HfTa2Cu in P4/mmm
functional: r2SCAN+SOC
volume per atom: 17.4 A^3/atom

Ta2FeCoPt4 in Cmmm
functional: vdW-DF-cx
DOS near EF (about ±0.2 eV): 0.725 states/eV per atom
spin polarisation of the electronic states near the Fermi level: -53.45 %
maximum local spin moment: 2.274 Bohr magnetons